Computed values

Compound	Space group	Functional	Result
Sc₆Ir₂Ga	Immm, No. 71	r²SCAN	Fermi-level density of states g(EF) in the presence of SOC 0.90 per eV per atom
C12H20Ca2CuN6O22	P-1	r²SCAN+rVV10 shifted to the HSE06 gap	RI (long-wavelength limit) 1.66; high-frequency relative permittivity 2.76; index of refraction at 589 nm 1.69; static electronic birefringence 0.254; birefringence at 589 nm 0.276; νd 35
CaCd3Cl8	R-3m	r²SCAN+rVV10 shifted to the HSE06 gap	RI (long-wavelength limit) 1.80; high-frequency relative permittivity 3.24; index of refraction at 589 nm 1.83; static electronic birefringence 0.039; birefringence at 589 nm 0.042; νd 39
Y4PtAg3	P4/mmm	r²SCAN	bulk elastic modulus 82 GPa
Nb3SeBr7	P3m1	r²SCAN+rVV10	dNN(Nb–Se) 2.52 Å; dNN(Nb–Br) 2.55 Å
Sr₆ZnIn₅	Cmmm, No. 65	r²SCAN	dNN(Sr–Zn) 3.44 Å; dNN(Sr–In) 3.46 Å
Mg₂Pd₉Sn	I4mm, No. 107	r²SCAN	N_4d(EF) of Pd in states/(eV·Pd atom) 0.85; N_5s(EF) of Sn in states/(eV·Sn atom) 0.14; N_5p(EF) of Sn in states/(eV·Sn atom) 0.20
Ac₂AsH₃	C2/m, No. 12	r²SCAN	E_f -1.00 eV per atom